First-principles data

β-In0.25Ga1.75O3/β-Al1.25In0.5Ga0.25O3 on β-Ga2O3(010) was studied in a dielectric-dependent hybrid + SOC, where its conduction-band offset (β-Al1.25In0.5Ga0.25O3 minus β-In0.25Ga1.75O3) equals 0.631 eV, its theoretical bandgap of β-In0.25Ga1.75O3 equals 4.85 eV and its theoretical bandgap of β-Al1.25In0.5Ga0.25O3 equals 5.59 eV.